DFT results

formula; symmetry; method; remark; result
foordite (SnNb2O6); -; r2SCAN with spin–orbit coupling; -; ratio of electrical conductivity to relaxation time at 900 K without doping 8.3e-05 ×10¹⁸ per Ω m s
ordered Bi2Te1.5S1.5; R3m, rhombohedral; HSE06 with spin–orbit coupling; -; ratio of electrical conductivity to relaxation time at 300 K without doping 0.51 ×10¹⁸ per Ω m s
Sr2Cu2ZnO2S2; I4/mmm, tetragonal; r2SCAN with spin–orbit coupling; -; ratio of electrical conductivity to relaxation time at 600 K without doping 2.1e-05 ×10¹⁸ per Ω m s
CuRhSnS4; Imma, orthorhombic; HSE06 with spin–orbit coupling; -; ratio of electrical conductivity to relaxation time at 900 K without doping 0.00073 ×10¹⁸ per Ω m s
BaYAgSe2S; Cmcm, orthorhombic; HSE06 with spin–orbit coupling; -; ratio of electrical conductivity to relaxation time at 900 K without doping 9.6e-06 ×10¹⁸ per Ω m s
ordered Cd0.25Zn0.75O; P3m1, trigonal; r2SCAN with spin–orbit coupling; The undoped crystal's own electrons and holes change the coefficient by 10 μV/K or more up to 10¹⁸ per cm³ at 600 K and up to 10¹⁹ at 900 K, and the second set's often at heavier doping and lower temperature too. Those values, of which some even have their sign reversed, hang on the gap, and on giving electrons and holes the same relaxation time. r2SCAN usually makes a gap too narrow. HSE06 gives these bands a gap of 1.70 eV; "ratio of a-axis electrical conductivity to relaxation time at 300 K without doping 3.8e-05 ×10¹⁸ per Ω m s; undoped electrical conductivity over relaxation time along the c axis at 300 K 3.7e-05 ×10¹⁸ per Ω m s"
InTe; R3m, rhombohedral; r2SCAN with spin–orbit coupling; The undoped crystal's own electrons and holes change the coefficient by 10 μV/K or more up to 10¹⁸ per cm³ at 900 K, and the second set's often at heavier doping and lower temperature too. Those values hang on the gap, and on giving electrons and holes the same relaxation time. r2SCAN usually makes a gap too narrow. HSE06 gives these bands a gap of 0.90 eV; ratio of electrical conductivity to relaxation time at 300 K without doping 6.9e-06 ×10¹⁸ per Ω m s
monoclinic Ag3VO4; -; HSE06 with spin–orbit coupling; -; ratio of electrical conductivity to relaxation time at 900 K without doping 3.4e-05 ×10¹⁸ per Ω m s
La4YN5; I4, tetragonal; HSE06 with spin–orbit coupling; -; "ratio of a-axis electrical conductivity to relaxation time at 600 K without doping 0.00093 ×10¹⁸ per Ω m s; ratio of a-axis electrical conductivity to relaxation time at 900 K without doping 0.037 ×10¹⁸ per Ω m s; undoped electrical conductivity over relaxation time along the c axis at 600 K 0.00034 ×10¹⁸ per Ω m s; undoped electrical conductivity over relaxation time along the c axis at 900 K 0.015 ×10¹⁸ per Ω m s"
Tl3SbS4; P-1, triclinic; HSE06 with spin–orbit coupling; -; "relaxation-time-normalized electrical conductivity of the undoped crystal along its most conductive axis at 900 K 8.1e-05 ×10¹⁸ per Ω m s; relaxation-time-normalized conductivity at 900 K (undoped, second-highest principal value) 6e-05 ×10¹⁸ per Ω m s; electrical conductivity divided by relaxation time (undoped, third-best conducting axis, 900 K) 5.7e-05 ×10¹⁸ per Ω m s"
gamma′-GaSe; -; r2SCAN with spin–orbit coupling; -; ratio of electrical conductivity to relaxation time at 600 K without doping 1.2e-05 ×10¹⁸ per Ω m s
SrNb2O4; Pbcm, orthorhombic; r2SCAN with spin–orbit coupling; -; ratio of electrical conductivity to relaxation time at 600 K without doping 1.8e-05 ×10¹⁸ per Ω m s
K2PtAs2; Cmcm, orthorhombic; r2SCAN with spin–orbit coupling; The undoped crystal's own electrons and holes change the coefficient by 10 μV/K or more up to 10¹⁸ per cm³ at 300 K, up to 10²⁰ at 600 K and up to 10²⁰ at 900 K, and the second set's often at heavier doping and lower temperature too. Those values, of which some even have their sign reversed, hang on the gap, and on giving electrons and holes the same relaxation time. r2SCAN usually makes a gap too narrow; undoped electrical conductivity over relaxation time along the c axis at 300 K 0.041 ×10¹⁸ per Ω m s
Bi3AsS6; P21/m, monoclinic; r2SCAN with spin–orbit coupling; The undoped crystal's own electrons and holes change the coefficient by 10 μV/K or more up to 10¹⁸ per cm³ at 600 K and up to 10²⁰ at 900 K, and the second set's often at heavier doping and lower temperature too. Those values, of which some even have their sign reversed, hang on the gap, and on giving electrons and holes the same relaxation time. r2SCAN usually makes a gap too narrow. HSE06 gives these bands a gap of 0.95 eV; electrical conductivity divided by relaxation time (undoped, third-best conducting axis, 300 K) 1.2e-05 ×10¹⁸ per Ω m s
CaMgTe2; R-3m, rhombohedral; HSE06 with spin–orbit coupling; -; "ratio of a-axis electrical conductivity to relaxation time at 900 K without doping 1.3e-05 ×10¹⁸ per Ω m s; undoped electrical conductivity over relaxation time along the c axis at 900 K 1.7e-05 ×10¹⁸ per Ω m s"
low-temperature monoclinic BaBiO3; P21/c, monoclinic; HSE06 with spin–orbit coupling; -; "relaxation-time-normalized electrical conductivity of the undoped crystal along its most conductive axis at 300 K 5.5e-05 ×10¹⁸ per Ω m s; relaxation-time-normalized conductivity at 300 K (undoped, second-highest principal value) 3.7e-05 ×10¹⁸ per Ω m s; electrical conductivity divided by relaxation time (undoped, third-best conducting axis, 300 K) 2.7e-05 ×10¹⁸ per Ω m s"
V2MoO8; C2/m, monoclinic; HSE06 with spin–orbit coupling; -; "ratio of electrical conductivity to relaxation time at 600 K without doping 0.0074 ×10¹⁸ per Ω m s; ratio of electrical conductivity to relaxation time at 900 K without doping 0.16 ×10¹⁸ per Ω m s"
Ge3As2Te6; R-3m, rhombohedral; r2SCAN with spin–orbit coupling; The undoped crystal's own electrons and holes change the coefficient by 10 μV/K or more up to 10¹⁸ per cm³ at 300 K, up to 10¹⁹ at 600 K and up to 10²⁰ at 900 K, and the second set's often at heavier doping and lower temperature too. Those values hang on the gap, and on giving electrons and holes the same relaxation time. r2SCAN usually makes a gap too narrow; "ratio of a-axis electrical conductivity to relaxation time at 300 K without doping 0.31 ×10¹⁸ per Ω m s; ratio of a-axis electrical conductivity to relaxation time at 900 K without doping 11 ×10¹⁸ per Ω m s; undoped electrical conductivity over relaxation time along the c axis at 300 K 0.050 ×10¹⁸ per Ω m s; undoped electrical conductivity over relaxation time along the c axis at 600 K 1.2 ×10¹⁸ per Ω m s; undoped electrical conductivity over relaxation time along the c axis at 900 K 5.0 ×10¹⁸ per Ω m s"
InS; R3m, rhombohedral; r2SCAN with spin–orbit coupling; -; ratio of electrical conductivity to relaxation time at 600 K without doping 2.3e-05 ×10¹⁸ per Ω m s
21H-SiC; -; r2SCAN with spin–orbit coupling; -; ratio of a-axis electrical conductivity to relaxation time at 900 K without doping 5.2e-05 ×10¹⁸ per Ω m s
ThGa2; P6/mmm, hexagonal; HSE06 with spin–orbit coupling; -; "ratio of electrical conductivity to relaxation time at 300 K without doping 140 ×10¹⁸ per Ω m s; ratio of electrical conductivity to relaxation time at 600 K without doping 140 ×10¹⁸ per Ω m s; ratio of electrical conductivity to relaxation time at 900 K without doping 140 ×10¹⁸ per Ω m s"
TeSe2O6; P21/c, monoclinic; r2SCAN with spin–orbit coupling; -; ratio of electrical conductivity to relaxation time at 900 K without doping 2.1e-05 ×10¹⁸ per Ω m s
Ba2Ca2Sb2S; I4/mmm, tetragonal; r2SCAN with spin–orbit coupling; The undoped crystal's own electrons and holes change the coefficient by 10 μV/K or more up to 10¹⁸ per cm³ at 900 K, and the second set's often at heavier doping and lower temperature too. Those values hang on the gap, and on giving electrons and holes the same relaxation time. r2SCAN usually makes a gap too narrow. HSE06 gives these bands a gap of 0.88 eV; "ratio of a-axis electrical conductivity to relaxation time at 300 K without doping 2.6e-06 ×10¹⁸ per Ω m s; undoped electrical conductivity over relaxation time along the c axis at 300 K 4.4e-07 ×10¹⁸ per Ω m s"
C2H6Ag2N12; C2/c, monoclinic; HSE06 with spin–orbit coupling; The electrons are so heavy that they may hop rather than move in bands, which the calculation assumes; ratio of electrical conductivity to relaxation time at 900 K without doping 0.00021 ×10¹⁸ per Ω m s
LiSrBi; Pnma, orthorhombic; HSE06 with spin–orbit coupling; -; "ratio of a-axis electrical conductivity to relaxation time at 300 K without doping 0.00013 ×10¹⁸ per Ω m s; ratio of a-axis electrical conductivity to relaxation time at 600 K without doping 0.038 ×10¹⁸ per Ω m s; ratio of a-axis electrical conductivity to relaxation time at 900 K without doping 0.32 ×10¹⁸ per Ω m s; ratio of b-axis electrical conductivity to relaxation time at 300 K without doping 9.3e-05 ×10¹⁸ per Ω m s; ratio of b-axis electrical conductivity to relaxation time at 600 K without doping 0.037 ×10¹⁸ per Ω m s; ratio of b-axis electrical conductivity to relaxation time at 900 K without doping 0.37 ×10¹⁸ per Ω m s"
Ba3Bi2O6; I4/mmm; r2SCAN with spin–orbit coupling; The undoped crystal's own electrons and holes change the coefficient by 10 μV/K or more up to 10¹⁸ per cm³ at 600 K and up to 10¹⁹ at 900 K, and the second set's often at heavier doping and lower temperature too. Those values hang on the gap, and on giving electrons and holes the same relaxation time. r2SCAN usually makes a gap too narrow. HSE06 gives these bands a gap of 1.00 eV; ratio of electrical conductivity to relaxation time at 300 K without doping 1.6e-05 ×10¹⁸ per Ω m s
TiFe4Si3; P4/mmm; HSE06 with spin–orbit coupling; -; "ratio of electrical conductivity to relaxation time at 600 K without doping 0.00042 ×10¹⁸ per Ω m s; ratio of electrical conductivity to relaxation time at 900 K without doping 0.031 ×10¹⁸ per Ω m s"
cotunnite-type ThS2; -; r2SCAN with spin–orbit coupling; -; "ratio of a-axis electrical conductivity to relaxation time at 600 K without doping 7.6e-06 ×10¹⁸ per Ω m s; ratio of b-axis electrical conductivity to relaxation time at 600 K without doping 6.9e-06 ×10¹⁸ per Ω m s; undoped electrical conductivity over relaxation time along the c axis at 600 K 9.3e-06 ×10¹⁸ per Ω m s"
W2MoTe4Se2; P3m1; r2SCAN with spin–orbit coupling; The undoped crystal's own electrons and holes change the coefficient by 10 μV/K or more up to 10¹⁸ per cm³ at 300 K, up to 10¹⁹ at 600 K and up to 10²⁰ at 900 K, and the second set's often at heavier doping and lower temperature too. Those values, of which some even have their sign reversed, hang on the gap, and on giving electrons and holes the same relaxation time. r2SCAN usually makes a gap too narrow. HSE06 gives these bands a gap of 0.38 eV; "undoped electrical conductivity over relaxation time along the c axis at 300 K 3.6e-05 ×10¹⁸ per Ω m s; undoped electrical conductivity over relaxation time along the c axis at 600 K 0.00041 ×10¹⁸ per Ω m s"
SrAgScSe3; P21/m, monoclinic; HSE06 with spin–orbit coupling; -; "relaxation-time-normalized electrical conductivity of the undoped crystal along its most conductive axis at 600 K 1e-05 ×10¹⁸ per Ω m s; relaxation-time-normalized conductivity at 600 K (undoped, second-highest principal value) 5.6e-06 ×10¹⁸ per Ω m s; electrical conductivity divided by relaxation time (undoped, third-best conducting axis, 600 K) 1.3e-06 ×10¹⁸ per Ω m s"
BiAsSe3; P21/m, monoclinic; HSE06 with spin–orbit coupling; -; ratio of electrical conductivity to relaxation time at 300 K without doping 5.6e-06 ×10¹⁸ per Ω m s
Bi2Sn3Se6; R-3m, rhombohedral; r2SCAN with spin–orbit coupling; The undoped crystal's own electrons and holes change the coefficient by 10 μV/K or more up to 10¹⁹ per cm³ at 300 K, up to 10²⁰ at 600 K and up to 10²⁰ at 900 K, and the second set's often at heavier doping and lower temperature too. Those values hang on the overlap, and on giving electrons and holes the same relaxation time. r2SCAN can close a real gap. HSE06 gives these bands a gap of 0.06 eV; "undoped electrical conductivity over relaxation time along the c axis at 300 K 2.9 ×10¹⁸ per Ω m s; undoped electrical conductivity over relaxation time along the c axis at 600 K 4.9 ×10¹⁸ per Ω m s; undoped electrical conductivity over relaxation time along the c axis at 900 K 5.9 ×10¹⁸ per Ω m s"